DFT results

Calculations on trigonal Al2Fe7 (P-3m1, trigonal) with HSE12s yield a volume of 13.6 Å^3/atom.
With PET-OMAD-S (machine-learned potential), we obtain for orthorhombic Mo5Sc (Cmmm, orthorhombic) a lowest zone-center optical phonon frequency (negative if imaginary) of 179.7 cm^-1.
Calculations on tetragonal AlMn2Si (P4/mmm, tetragonal) with optPBE-vdW (remark: without LO-TO splitting) yield a highest-frequency Γ mode without LO–TO splitting of 335 cm^-1.
Measurements on PbSe (rocksalt, Fm-3m) at ambient pressure find a smallest direct gap of 0.29 eV (300 K). Calculations on tetragonal PbSe (lead selenide) (I4/mmm, tetragonal) (at 2 GPa) with HSEsol yield a calculated min. direct gap of 1.384 eV.
Calculations on trigonal Al2In2PAs3 (P3m1, trigonal) (-2.4% biaxial strain in the (10-10) plane) with r2SCAN (remark: without LO-TO splitting) yield a highest-frequency Γ mode without LO–TO splitting of 447 cm^-1.
With PBEsol+SOC, we obtain for tetragonal SnPd2Rh (P4/mmm, tetragonal) (on the lattice of RhNi2Sn) a DOS within ~0.2 eV of E_F of 0.806 states/eV per atom.
Calculations on trigonal SnHfO (P3m1, trigonal) with LDA yield a volume of 19.6 Å^3/atom.
Calculations on orthorhombic In5PAs2Sb2 (Imm2, orthorhombic) with PBEsol yield a heat of formation of -0.13 eV/atom.